First-principles data

According to r2SCAN+rVV10, MgHgTe2 (P3m1) has an elastic stiffness C11 of 59.1 GPa, an elastic stiffness C12 of 35.1 GPa, an elastic stiffness C13 of 27.1 GPa, an elastic stiffness C33 of 67.0 GPa, an elastic stiffness C44 of 10.3 GPa and an elastic stiffness C14 of 0.2 GPa.

According to r²SCAN, MgRh4Zn3 (R-3m) has a zz component of the Mg electric-field-gradient tensor in its principal axis system of 0.08 ×10²¹ V/m², an EFG asymmetry parameter η at the Mg site of 0.00, a size of the Mg NMR quadrupolar coupling CQ of 0.362 MHz and a highest Mg NQR frequency of 0.108 MHz.

At the r2SCAN+U level, In3NpCl6 (P2_1/c) shows a convex hull distance ΔE_hull of 45 meV per atom and a calculated density of 4.05 g/cm^3.

At the HSE06 level, K3La3USe8 (R-3m) shows a theoretical band gap of 2.7 eV.

According to r²SCAN, LaMgNiSn2 (P4/nmm) has a DOS(EF) of 0.37 per eV per atom.

At the r2SCAN+rVV10 level, MnAs4S7 (C2/m) shows an average manganese spin moment with its induced spin polarisation included of 5 Bohr magnetons.

According to r²SCAN, SrRuRhAs2 (I-4m2) has a size of the As NMR quadrupolar coupling CQ of 26.9 MHz and a highest As NQR frequency of 14.2 MHz.

According to r²SCAN, Ni6Pt5Ge (Immm) has a NN Ni–Pt separation of 2.58 Å and a NN Pt–Ge separation of 2.58 Å.

At the r2SCAN+rVV10 level, Tl3Pu2TiTe6 (C2/m) shows a mean net atomic charge of Tl from Bader analysis of 0.48 e, a mean net atomic charge of Pu from Bader analysis of 1.56 e, a mean net atomic charge of Ti from Bader analysis of 1.47 e and a mean net atomic charge of Te from Bader analysis of -1.00 e.

According to r²SCAN, SrBe2As2 (P-3m1) has an electron effective mass mn* (density of states) of 2.1 m0, an effective density of states in the conduction band at 300 K of 7.7e+19 cm⁻³, an energy of the next conduction band above the lowest one of 0.98 eV, an effective mass of holes of 0.33 m0, a hole DOS effective mass of 0.65 m0 and an effective density of states for holes at T = 300 K of 1.3e+19 cm⁻³.

According to r²SCAN, LaScAl2 (P4/mmm) has a ρλ along the worst axis of 22.9 ×10⁻¹⁶ Ω m².

At the HSE06 level, Li10AuN3 (P-6m2) shows a theoretical Eg^dir of 0.95 eV, a theoretical E_gap with SO coupling of 0.73 eV and a theoretical direct gap Eg,dir with spin-orbit coupling included of 0.86 eV.

At the r2SCAN+rVV10 level, MgBi2 (Cmcm) shows a zz component of the Mg electric-field-gradient tensor in its principal axis system of -0.59 ×10²¹ V/m², an EFG asymmetry parameter η at the Mg site of 0.90, a size of the Mg NMR quadrupolar coupling CQ of 2.83 MHz and a highest Mg NQR frequency of 0.759 MHz.

According to r²SCAN, RuAlSi (P-1) has an unscreened Drude plasma energy of 1.77 eV, a smallest eigenvalue of the unscreened plasma frequency tensor of 1.52 eV, a lowest bulk plasmon energy of 21.49 eV, a threshold photon energy ħω_ib for interband absorption of 0.56 eV, a fraction of incident sunlight absorbed by an opaque specimen of 56 % and a visible light transmittance of a 10 nm film of 26 %.

At the r²SCAN level, Sc4BiSb2As (P2/m) shows a DOS at EF with SOC of 0.14 per eV per atom.

At the r2SCAN+U level, LaY3Mo4O14 (P-1) shows a formation energy per atom of -2.9 eV atom⁻¹.